[r2SCAN with spin-orbit coupling] LiSrSb (Pnma, #62): valley splitting at the valence band maximum (r2SCAN) = 0.000 meV